Calculated properties

Q: What does HSE06 give for a Si dangling bond (backed by three Si, a centre of the Pb family) with B in place of the Si near the interface of SiO2 on biaxially strained Si0.75Ge0.25(110) (in-plane lattice constant of Si) (0.8 Å from interface 2 on the Si0.75Ge0.25 side) (remark: one site in one model; this method missed its lab check)?
A: The transition level above valence band of Si0.75Ge0.25 (0/-1) is 0.90 eV.